Computed values

| formula | symmetry | case | functional | remark | result |
|---|---|---|---|---|---|
| gas-phase reaction SnMe3(NEtMe) → SnHMe3 + MeN=CHMe | - | - | ωB97M(2)//PBE0-D3(BJ) | not checked against measurements | HTS − H_reactants at 298 K, single step 246.7 kJ/mol |
| gaseous As(NMe2) | - | name: (dimethylamido)arsenic | r²SCAN-D4//ωB97X-D3(BJ) | not checked against measurements; a ground state's spin is unsure | IP_vert 7.03 eV; adiabatic IE 6.87 eV; vertical electron affinity 0.71 eV; EA_adiab 0.81 eV |
| clean molybdenum (110) surface | - | MoCl5 adsorbed on a full inhibitor layer of butyl(dimethylamino)dimethylsilane (bound by SiMe2(nBu)(NMe2) → SiC8H20N* + ½ H2; 2.0 per nm²), supercell area 1.54 nm², p_gas = 10 Pa | transition-state theory on optB88-vdW//r²SCAN+rVV10 | not checked against measurements; the adsorbed precursor is ionized, so this holds only at about one per cell; with estimated vibrations | log10 θeq of the intact molecule at 400 °C, neglecting reactions 0.0 |
| Pt2CuIn | No. 123 | - | TASK | not checked against measurements | ballistic conductance per unit area across the (001) plane 0.587 ×10¹⁵ S/m²; ballistic conductance per unit area across the (100) plane 0.448 ×10¹⁵ S/m²; ballistic conductance per unit area across the (110) plane 0.458 ×10¹⁵ S/m²; ballistic conductance per unit area across the (101) plane 0.546 ×10¹⁵ S/m²; ballistic conductance per unit area across the (111) plane 0.524 ×10¹⁵ S/m²; average Sharvin conductance per unit area over all plane orientations 0.509 ×10¹⁵ S/m² |
| Hf-doped ZnO (P63mc, 2.08% of Zn sites substituted, 8.8×10²⁰ cm⁻³) | - | periodic dopants in charge state q = 0, undoped lattice parameters from r2SCAN, w/o SOC | HSE06 on r²SCAN geometries | not checked against measurements | ratio of free-electron concentration to dopant concentration 2; calculated EC − EV of the undoped host 2.513 eV |
| hydrogenated amorphous silicon carbonitride (SiCN:H) with 21% H (modelled as Si46N32C26H28) | - | reaction Si-N + NH3 → Si-NH2 + H-N of one molecule with one Si-N bond, at one 1.73 Å bond picked as typical, with the attacked Si bonded to 1 H, 2 N and 1 C, and the leaving N to 3 Si at angles of 123° and 126° to the bond | rev-vdW-DF2 on r²SCAN+rVV10 geometries | barely checked against measurements; the glass is a bond-switching model; other bonds change too; this glass's gap and easiest reactions may be those of defects; probably about 0.2 eV too low, to judge by coupled cluster on molecules; includes the molecule's move from another atom, where it may react more easily; the attacked bond doesn't fully break | ΔE‡ relative to the molecule's lowest minimum beside the bond 1.08 eV |
| gas-phase dissociative ionization e⁻ + IrCp(CO)(CNMe) → Ir(CO)(CNMe)⁺ + Cp + 2 e⁻ | - | CNMe: methyl isocyanide | B2GP-PLYP-D3(BJ)//ωB97X-D3(BJ) | not checked against measurements; a ground state's spin is unsure | minimum energy thermochemically required for the reaction at 0 K 11.64 eV |
| low-density amorphous InGaZnO4 (4.75 g/cm³) | - | O atom (neighbours Ga at 1.82 Å (which has 3 O), Ga at 1.89 Å (4 O), In at 2.22 Å (5 O); 2.98 Å from the defect) at an O vacancy (charge +2; the missing O was bonded to 1 Ga and 2 Zn; nearest metals Ga at 2.5 Å, Zn at 2.8 Å, Zn at 2.9 Å, In at 3.0 Å and Ga at 3.7 Å), 1 eV line broadening, absolute energy scale set by the measured peak of ZnO | r²SCAN with a full core hole | not checked against measurements; a learned potential made the glass | oxygen K-edge photoabsorption cross section at peak 1 of 4 1.22 Mb; O K-edge XANES peak height (absolute cross section, 2nd of 4 peaks) 0.80 Mb; maximum cross-section of the 3rd of 4 peaks in the O K-edge absorption spectrum 0.74 Mb; photoabsorption cross-section σ at O K-edge peak 4 of 4 0.45 Mb |
| amorphous phase of In-Ga-Zn-O with 1:2:1 cation stoichiometry | - | Zn atom (neighbours O at 1.91, 1.92, 2.04 and 2.39 Å; nearest metal Zn at 2.97 Å; 2.15 Å from the defect) at an O vacancy (charge +2; the missing O was bonded to 1 In, 1 Ga and 1 Zn; nearest metals Zn at 2.1 Å, Ga at 2.7 Å, In at 2.9 Å, Zn at 3.4 Å and Ga at 3.5 Å) | HSE06 ΔSCF on r²SCAN geometries | not checked against measurements; a learned potential made the glass; includes a lasting rearrangement of the glass; without the cell's charged background, about 0.2 eV higher per unit of positive charge | ΔBE(Zn 2p) relative to the Zn mean in the defect-free film 0.77 eV |
| gaseous Ga(allyl)Me | - | name: (allyl)(methyl)gallium | ωB97M-V//ωB97X-D3(BJ) | - | Ga-centred 4p character of the orbital holding the additional electron in the structurally relaxed anion 32 %; C-centred 2p character of the orbital holding the additional electron in the structurally relaxed anion 28 %; Ga-centred 4s character of the orbital holding the additional electron in the structurally relaxed anion 28 %; excess-electron orbital weight outside the occupied free-atom shells (relaxed anion) 5 %; root-mean-square radius of the excess electron's orbital at the optimized anion geometry 2.2 Å |
| TiN(111), with a full layer of O in the places of the next N, and H on one O in three | - | trichloro(cyclopentadienyl)hafnium adsorbed, 0.93 nm² cell | r²SCAN+rVV10 | - | Δμ per cell on adsorption (positive for positive end outward) -0.03 e Å; Δφ on adsorption 0.06 eV; zero-point energy correction to the adsorption energy 0.02 eV; adsorption entropy ΔS_ads at 250 °C and 1 bar, harmonic approximation -190 J/(mol K) |
| gaseous YCl2(OEt) | - | name: dichloro(ethoxo)yttrium | binary-encounter-Bethe (BEB) theory on Hartree-Fock orbitals with an ωB97M-V threshold | not checked against measurements; Hartree-Fock's electronic state may differ from DFT's | σ_ion (total, electron impact, 100 eV) 16.4 Å²; σ_ion (total, electron impact, 200 eV) 13.1 Å²; σ_ion (total, electron impact, 500 eV) 7.68 Å²; σ_ion (total, electron impact, 1000 eV) 4.65 Å² |
| clean GaN(11-20) | - | reaction Be (adatom) + Ga (top layer) → Be (top layer) + Ga (adatom) (incorporation of an adatom), 1.14 nm² cell | ωB97M-V//r²SCAN+rVV10 | not checked against measurements | incorporation energy ΔE (exothermic negative) -1.93 eV |
| adsorbed CHC on CoSi(100) (mixed Co/Si termination, 13.7 Si/nm² preadsorbed) | - | lateral cell area: 1.17 nm² | RPBE//rev-vdW-DF2 | the same calculation in rev-vdW-DF2 missed its lab check on clean surfaces | formation energy relative to CH4(g) and H2(g) 3.73 eV; coverage-induced change in adsorption energy from the clean surface (positive if weaker) -0.04 eV |
| trigonal yttrium oxyfluoride | - | C at the O position | r2SCAN | - | closest carbon–oxygen distance, charge state +1 1.45 Å; C dopant offset from the lattice site at q = +1 0.39 Å |
| bond cleavage in SiH3SiH2SiH2* yielding SiH3SiH2* and SiH2* on a hexagonal MoSi2(10-11) surface terminated by Si atoms | - | - | harmonic transition-state theory on RPBE//rev-vdW-DF2 | a bond is so stretched that an adsorbate may be little more than its pieces; the saddle has no imaginary mode on a rigid slab; a lower path, on which other bonds change too, may exist; the barrier may be far too high, as the path may not begin at the reactant's lowest pose | log₁₀ of the forward rate constant kf (s⁻¹) at 200 °C 8.5; log₁₀ of the forward rate constant kf (s⁻¹) at 300 °C 9.4; log₁₀ of the forward rate constant kf (s⁻¹) at 400 °C 10.0; log10 of the site-normalized backward rate constant in s⁻¹ at unit coverages, 300 °C 6.2 |